First-principles data

| Formula | Symmetry | System | Theory | Remark | Result |
|---|---|---|---|---|---|
| amorphous In-Ga-Zn oxide (In:Ga:Zn = 2:2:1) | - | Ga atom (bonded to 4 O; 3.55 Å from the defect) at interstitial H (charge -1; as a hydroxyl; nearest metals Zn at 2.6 Å, In at 2.7 Å, In at 2.8 Å, In at 3.0 Å and Ga at 3.2 Å) | LAK on r2SCAN geometries | such values missed their lab check; a learned potential made the glass; metals trap two of the electrons, and in HSE06 such forms are almost never as stable as charge +1; includes a lasting rearrangement of the glass | quadrupole coupling C_Q of ⁷¹Ga 17.5 MHz |
| diamond cubic Si | Fd-3m | interstitial Au, charge +1 | HSE06 | from a small supercell, whose images affect the defect strongly; rough, as an atom is too loosely held to be harmonic | on-site force constant of Au (softest direction) 1.0 eV/Å²; on-site force constant of Au (intermediate direction) 11.7 eV/Å²; on-site force constant of Au (stiffest direction) 11.7 eV/Å² |
| hydroxylated monoclinic ZrO2 (-111) surface with a bridging OH density of 4.5 nm⁻² | - | reaction O-H* + Si(nPr)(OMe)3 → O-Si(nPr)(OMe)2* + MeOH (Si(nPr)(OMe)3 = trimethoxy(propyl)silane), 1.33 nm² surface unit cell | optB88-vdW//r2SCAN+rVV10 | r2SCAN+rVV10 missed its lab check on barriers; includes a rearrangement of the surface | activation barrier (from the adsorbed state) 0.39 eV |
| InGaZnO4 in the amorphous state | - | O atom (bonded to 1 In and 3 Zn; 3.39 Å from the defect) at an O vacancy holding one H (charge +1; as H on metal; the missing O was bonded to 2 In, 1 Ga and 1 Zn; nearest metals In at 2.0 Å, Zn at 2.1 Å, Ga at 2.2 Å, In at 2.8 Å and Zn at 3.2 Å) | r2SCAN | not checked against measurements; a learned potential made the glass; without the cell's charged background, about 0.2 eV higher per unit of positive charge; with the core hole its sign may differ | initial-state O 1s binding-energy shift (relative to its element's mean in the defect-free film) 0.30 eV; initial-state O 1s binding-energy shift (relative to the same atom without the defect) 0.19 eV |
| helium–zinc neutral-atom pair in isolation | - | zero of energy at infinitely separated atoms, lowest electronic state obtained | scalar-relativistic Hartree-Fock | not checked against measurements | interaction energy (2 Å apart) 0.800 eV; interaction energy (2.2 Å apart) 0.510 eV; interaction energy (2.4 Å apart) 0.322 eV; interaction energy (2.6 Å apart) 0.201 eV; interaction energy (2.8 Å apart) 0.124 eV; interaction energy (3 Å apart) 0.076 eV |
| t-phase Hf0.5Zr0.5O2 (space group P42/nmc) with 6.25 cation% Y and 6.25 cation% Ta | - | polar-phase (001) in-plane lattice, ε_∥ = 0%, this phase in its lowest-energy epitaxial orientation, single quasirandom Hf14Zr14Y2Ta2O64 supercell | PBEsol | not checked against measurements | mean optical permittivity 5.33 |
| copper dialuminide | I4/mcm, #140 | bromine diffusing interstitially, along [001], the fastest diffusion direction | RPBE + harmonic transition-state theory on rescaled r2SCAN geometries and vibrations | not checked against measurements; the small cell strains the interstitial, raising its energy; the small cell strains the saddle, raising its energy; the whole cell distorts at a saddle, so it may depend much on the cell's size; one saddle of the network is mostly a move of host atoms, with an assumed prefactor; one hop wasn't confirmed by a DFT saddle, so a barrier may be higher; most of the impurity would be trapped at vacancies, so a measured diffusivity would be lower | log10 of the diffusivity in m²/s (100 °C) -19.2; log10 of the diffusivity in m²/s (400 °C) -13.3; log10 of the diffusivity in m²/s (800 °C) -10.5; activation energy of diffusion (Arrhenius slope at 400 °C) 0.98 eV; log10 of the diffusion prefactor D0 in m²/s (400 °C) -5.9 |
| the reaction NiCp(NO)(g) + 2 SiH3CH3(g) → NiSi2(s) + CpH(g) + HCHO(g) + 3/2 H2(g) + CH3(g) + NH3(g) | - | - | ωB97M(2) with measured sublimation enthalpies and rev-vdW-DF2's formation energy of the solid | the same calculation in ωB97M-V missed its lab check | reaction enthalpy at 298 K 0.05 eV |
| the gas-phase reaction Al(CH3CH(CH2)CH3)2Cl → Al(CH3CH(CH2)CH3)2 + Cl | - | - | a collision-limit estimate on CCSD(T)//PBE0-D3(BJ) with Lindemann falloff | not checked against measurements | log10 of an upper bound on the rate constant in s⁻¹ (300 °C, in 100 Pa of N2) -29.6 |
| gas-phase reaction TeH(SH) → Te + H2S | - | - | PBE0-D3(BJ) | not checked against measurements; spin-orbit coupling is treated only roughly | reaction enthalpy at 298 K 118.0 kJ/mol; reaction entropy at 298 K and 1 bar 102 J/(mol K) |
| the gas-phase dissociation AlH2(NH3)⁺ → AlH2⁺ + NH3 | - | - | ωB97M-V//ωB97X-D3(BJ) | not checked against measurements | dissociation energy at 0 K 2.51 eV |
| single K atom on Se-deficient freestanding monolayer 1H-WSe2, two neighbouring Se atoms removed from the top surface | - | at its adsorption site for approach from above | r2SCAN+rVV10 | this method missed its lab check | height above the sheet's mid-plane 3.37 Å |
| gas-phase dissociative electron attachment e⁻ + SiCl2(OMe2) → SiCl2⁻ + Me2O | - | - | B2GP-PLYP-D3(BJ)//ωB97X-D3(BJ) | not checked against measurements | thermochemical threshold energy at 0 K -0.48 eV |
| surface reaction SiH4* → SiH3* + H* over Rh(111) in the presence of 1.3 adsorbed acac groups per nm² | - | 1.57 nm² cell, acac: acetylacetonate | harmonic transition-state theory on RPBE//rev-vdW-DF2 | it may split as it lands; the path may rise further; only an estimate, as no saddle converged; further bonds break past the saddle; the reactant is unbound in this method, so this means little | log10 of the forward rate constant in s⁻¹ (200 °C) 12.3; log10 of the forward rate constant in s⁻¹ (300 °C) 12.3; log10 of the forward rate constant in s⁻¹ (400 °C) 12.3 |
| oxygen vacancy (V_O) close to the interface between amorphous Al2O3 and amorphous SiO2 | - | 5.2 Å from interface 1 in a-Al2O3, coordinated by 4 Al | HSE06 | one site in one model; a metastable level; the glass itself may hold the carrier; not converged with the cell's size; this method missed its lab check | transition level above valence band of amorphous Al2O3 (-1/-2) 4.76 eV; transition level below conduction band of amorphous Al2O3 (-1/-2) 0.67 eV; transition level above valence band of amorphous SiO2 (-1/-2) 5.28 eV; transition level below conduction band of amorphous SiO2 (-1/-2) 2.19 eV |
| interstitial hydrogen just below the palladium (111) surface | - | H in its lowest-energy position at 2.15–4.3 Å depth, 1.7 atoms nm⁻² | BEEF-vdW on rescaled rev-vdW-DF2 geometries | the same calculation in rev-vdW-DF2 missed its lab check on pure metals | absorption energy (H taken from gaseous ½ H2, negative if exothermic) 0.12 eV; energy relative to H on the surface 0.46 eV |
| process H2O2 + GeH(SiH3)3 → H2O + GeH(SiH3)2(OSiH3) in the aqueous phase | - | non-ionized species at 1 mol·L⁻¹ in pure water, solvent not modeled explicitly | PBE0-D3(BJ)/SMD//B3LYP-D4 | checked against only a few measurements | Gibbs energy of reaction at 25 °C -389.5 kJ/mol |
| CCHC(C)CHO_ads on ruthenium (10-11) | - | - | rev-vdW-DF2 | - | shortest bond from adsorbate C to surface Ru 2.01 Å; shortest bond from adsorbate O to surface Ru 2.14 Å; longest C-C bond length within the adsorbate 1.48 Å; C-H bond length within the adsorbate 1.10 Å; C-O bond length within the adsorbate 1.29 Å |
| gaseous GaMe2(vinyl)⁺ | - | doublet, cation of: dimethyl(vinyl)gallium | ωB97X-D3(BJ) | - | Hirshfeld charge on the Ga atom 0.67 e; least positive Hirshfeld charge on one methyl ligand 0.02 e; most positive Hirshfeld charge on one methyl ligand 0.27 e; Hirshfeld charge on the vinyl ligand 0.05 e; Hirshfeld spin population on the Ga atom 0.15; lowest Hirshfeld spin population on one methyl ligand 0.06 |
| a-HfO2 slab with 6.7 surface OH per nm² | - | reaction O-H* + HfCp2Cl2 → O-Hf(C5H5)2Cl* + HCl (HfCp2Cl2 = dichlorobis(cyclopentadienyl)hafnium) at a full inhibitor layer of butanethiol (bound by BuSH + OH* → C4H9S* + H2O; 3.3 per nm²), less one molecule per cell,, surface cell area 1.19 nm², p = 10 Pa | transition-state theory on rev-vdW-DF2//r2SCAN+rVV10 | not checked against measurements; from a constrained structure, not a true saddle; one patch of a glass that a learned potential made; with estimated vibrations | log10 of the net rate per site in s⁻¹, ignoring competing reactions (150 °C) 2.9; log10 of the net rate per site in s⁻¹, ignoring competing reactions (250 °C) 2.6; log10 of the net rate per site in s⁻¹, ignoring competing reactions (350 °C) 2.4 |
| zirconium trialuminide | I4/mmm, #139 | Zr_{Al}, Wyckoff position 4c (Al), D0_23 phase | r2SCAN + defect scattering theory | not checked against measurements | residual resistivity in the dilute limit (averaged over directions) 49.4 μΩ cm per at.%; residual resistivity in the dilute limit (along a) 33.4 μΩ cm per at.%; residual resistivity in the dilute limit (along c) 81.6 μΩ cm per at.% |
| 3-atom Mn cluster on the W(110) surface | - | energetically preferred flat adsorption geometry | r2SCAN+rVV10 | its magnetic state differs between methods | shortest Mn-Mn distance within the cluster 2.83 Å; shortest distance to a surface W atom 2.58 Å; net Bader charge on the cluster 0.70 e; net Hirshfeld spin moment on the cluster 12.8 μB; adhesion energy against the free cluster frozen in this shape (positive if bound) 9.15 eV |
| gaseous ZnMe(iPr) | - | name: isopropyl(methyl)zinc | CCSD(T)//ωB97X-D3(BJ) | - | vertical ionization energy 8.69 eV |
| amorphous In-Ga-Zn oxide (In:Ga:Zn = 3:1:2) | - | Ga atom (bonded to 4 O; 2.71 Å from the defect) at interstitial H (charge -1; as a hydroxyl; nearest metals In at 2.6 Å, In at 2.6 Å, Ga at 2.7 Å, Zn at 2.8 Å and In at 3.1 Å) | r2SCAN | such values missed their lab check; a learned potential made the glass; it may ionize in a larger cell; metals trap two of the electrons, and in HSE06 such forms are almost never as stable as charge +1 | quadrupole coupling C_Q of ⁷¹Ga -7.8 MHz; field-gradient asymmetry η 0.79 |
| gaseous MgCpBr | - | name: bromo(cyclopentadienyl)magnesium | binary-encounter-Bethe (BEB) theory on Hartree-Fock orbitals with an ωB97M-V threshold | not checked against measurements | total electron-impact ionization cross section at 10 eV 0.277 Å²; total electron-impact ionization cross section at 12 eV 1.49 Å²; total electron-impact ionization cross section at 15 eV 3.74 Å²; total electron-impact ionization cross section at 20 eV 7.54 Å²; total electron-impact ionization cross section at 30 eV 12.6 Å²; total electron-impact ionization cross section at 50 eV 16.4 Å² |
| epitaxial Ta lattice-matched in-plane to TiN(111), with a full layer of O at the positions of the next N atoms | - | - | RPBE | the same calculation in r2SCAN+rVV10 missed its lab check on wetting; includes a change of the substrate itself; an idealized termination | energy per atom to add monolayer 2 from the unstrained bulk metal 0.05 eV; energy per atom to add monolayer 3 from the unstrained bulk metal 0.06 eV |
| Al-doped polar orthorhombic HfO2 (Pca2₁) with Al on 12.5% of cation sites and charge-compensating vacancies on 3.12% of O sites | - | no applied stress, random alloy modelled by one Hf28Al4O62 SQS, single-domain, axis convention: 1 the longest axis, 3 parallel to P on the fluorite-referenced branch | r2SCAN+rVV10 | not checked against measurements; a more distorted form of the stress-free polar phase is lower | piezoelectric constant e33 -2.44 C/m²; piezoelectric constant e31 -2.36 C/m²; piezoelectric constant e32 -1.68 C/m²; piezoelectric constant e15 -0.22 C/m²; piezoelectric constant e24 0.46 C/m² |
| gas-phase reaction SiMe3(nPr) → SiHMe3 + propene | - | - | r2SCAN-D4//PBE0-D3(BJ) | not checked against measurements | reaction enthalpy at 298 K 119.2 kJ/mol |
| germanium–iridium neutral-atom pair in isolation | - | zero of energy at infinitely separated atoms, lowest electronic state obtained | scalar-relativistic LDA | not checked against measurements; lacks spin-orbit coupling, which matters here | interaction energy (1.6 Å apart) 4.068 eV; interaction energy (1.8 Å apart) -3.240 eV; interaction energy (2 Å apart) -5.875 eV |
| aqueous [B(OH)4]⁻ | - | tetrahedral, singlet | B3LYP-D4/C-PCM with no outer waters | - | bond length from B to hydroxide 1.480 Å |
| niobium | Im-3m, #229 | (6 5 -1)-oriented surface, unreconstructed (110) vicinal | RPBE on rescaled PBEsol geometries | not checked against measurements | work function 4.13 eV |
| solid Ir(cod)(C5H5) | - | molecular crystal, space group P21/c, 4 formula units per primitive cell, hypothetical packing copied from the Co analogue | PBE0-D4//rev-vdW-DF2 | the same calculation in rev-vdW-DF2 missed its lab check on differences between like compounds | static sublimation energy (no vibrations) 97.0 kJ/mol; sublimation enthalpy at 298 K (estimated as the static energy minus 2RT) 92.0 kJ/mol; D4 dispersion part of the static sublimation energy 105.4 kJ/mol |